Mg₂PbSe₂S (#12) by r2SCAN-L -> mixing enthalpy with respect to P-3m1 Mg₂PbS₃ and P-3m1 Mg₂PbSe₃ 5.887 meV atom⁻¹